First-principles data

With mBEEF, we obtain for Sr<sub>2</sub>BiBr (No. 166) (remark: doubtful: it includes the strain energy of another functional's geometry) an E<sub>f</sub> of -1.53 eV atom⁻¹.

Calculations on Pt5In (Cmmm) with PBEsol (remark: doubtful: the average over energy may be far from the value at the Fermi level itself, and can even change the other way) yield a D(E) averaged from about 0.4 eV below to about 0.4 eV above E<sub>F</sub> of 0.827 states/eV per atom.

With HSE06, we obtain for a sheet of Mn<sub>2</sub>Ga<sub>2</sub>Se<sub>5</sub> (two layers, parallel, Se over Se) an IP of 4.52 eV.

Calculations on CsKTlGaPb2 (Pmm2) (1 + 1 superlattice) with PET-OMat-S (machine-learned potential) yield a Debye temperature from elastic constants of 102.7 K.

With PBEsol, we obtain for Sc<sub>4</sub>Ir<sub>2</sub>CoNi (No. 166) (1 + 1 superlattice) an average volume per atom of 15.6 Å³ per atom.

Calculations on Ba4CuAuAs2 (P4/mmm) (1 + 1 superlattice) with AM05 (remark: doubtful: it includes the strain energy of another functional's geometry) yield an E<sub>f</sub> of -0.72 eV atom⁻¹.

Calculations on CsCu2Cl2I (P21/m) with PBEsol (remark: doubtful) yield a reciprocal of the direction-averaged inverse hole effective mass of 2.418 m0.

Calculations on trigonal Pt2 S2 Se1 Te1 (P3m1) (2 + 2 superlattice) with r²SCAN+D3(BJ) yield a computed band gap of 0.00 eV.

With HSE06+D3, we obtain for a sheet of BSe (two layers, parallel, Se over Se) an IP of 6.13 eV.

Calculations on L21 Co<sub>2</sub>FeAl with LDA yield a net spin moment of 1.20 μ_B/atom. In the lab, it shows a saturation moment per atom of 1.38 μB.

With r2SCAN, we obtain for TiSnS<sub>4</sub> (No. 74) (1 + 1 superlattice) an E<sub>f</sub> of -0.94 eV atom⁻¹.

Calculations on Zr<sub>4</sub>MnFeZn<sub>2</sub> (No. 123) (1 + 1 superlattice) with r2SCAN yield a crystallographic density D<sub>x</sub> of 7.331 g/cc, an avg. NN distance r<sub>NN</sub> of 2.787 Å, a unit-cell parameter a of 4.558 Å, a lattice constant c of 6.611 Å, an average nearest-neighbor distance around Fe (CN = 8) of 2.758 Å and an average nearest-neighbor distance around Mn (CN = 8) of 2.758 Å.